First-principles data

compound & symmetry & system & theory & result \\
\hline
Cu3Ge4O10(OH)2 & No. 2 & - & r²SCAN+U+rVV10 & B_0 50 GPa \\
titanium tungsten nitride (Ti2W3N5) & No. 38 & (015) surface plane & r²SCAN & surface formation energy 2.59 J/m² \\
rubidium hafnium nitride (RbHf4N5) & No. 166 & - & GGA-PBEsol & density 11.09 g/cc; energy above the convex hull of competing phases 21 meV per atom; electronic DOS g(E_F) 0.18 per eV per atom \\
yttrium cobalt boride (YCo2B2) & No. 139 & (105) surface plane, NM calculation & r²SCAN & surface formation energy 2.30 J/m² \\